Calculated properties

Crystal; Space group; System; Theory; Remark; Result
magnesium nickel nitride MgNiN; P4/mmm; (110) surface, film thickness 13.2 Å; HSE06; -; calculated band gap 0.00 eV
LuZnSn2; P4/nmm; -; PBEsol; -; density of states within about 0.2 eV of the Fermi level 0.416 states/eV per atom
calcium chromium niobium oxide Ca₂CrNbO₆; P2₁/c; neutral vacancy on the niobium sublattice, supercell of 40 atoms; r2SCAN; not the ground state; "net spin moment of the cell 7 μB; largest spin moment on one atom 1.708 μB"
Nb4V2CN5; P3m1; S substituting for N (site 4 of 5), 1 in 20; r²SCAN+SOC; -; density of states within about 0.4 eV of the Fermi level 0.350 states/eV per atom
intermetallic PdCuZn₂; P4/mmm; indium incorporated on the palladium sublattice, sublattice concentration 1/8; r2SCAN; doubtful; substitution energy 1.80 eV
hafnium cobalt silicide Hf₃CoSi₃; C2/m; antimony incorporated on the silicon sublattice (next to 3 Co, 5 Hf and 1 Si), 5.56% Sb doping; LDA; doubtful: the average over energy may be far from the value at the Fermi level itself, and can even change the other way; density of states within about 0.4 eV of the Fermi level 0.532 states/eV per atom
L13 Pt₃Cu; -; -; PBEsol; -; density of states within about 0.4 eV of the Fermi level 0.959 states/eV per atom
intermetallic YHf₄Ru₅; P4/mmm; (110) surface, film thickness 4.6 Å; HSE06; -; calculated band gap 0.00 eV
yttrium fluoride YF₃; P-3c1; (0001) surface, film thickness 10.4 Å; SCAN+rVV10; -; ionization energy 9.25 eV
intermetallic TaTi₃Cu₃; P6mm; -; r²SCAN+SOC; -; "density of states within about 0.4 eV of the Fermi level 1.126 states/eV per atom; energy of mixing from Ta4Cu3 and Ti4Cu3 in the P6/mmm structure 11.72 meV/atom"
intermetallic La₃Zn₈In₃; C2/m; cadmium incorporated on the indium sublattice (8-fold site), sublattice concentration 1/6; HSE06; doubtful: it includes the strain energy of another functional's geometry; substitution energy 0.24 eV
Hf₂TiS₄Se₂; P-3m1; -; MACE-MPA-0+D3(BJ) (machine-learned potential); -; bulk modulus 43 GPa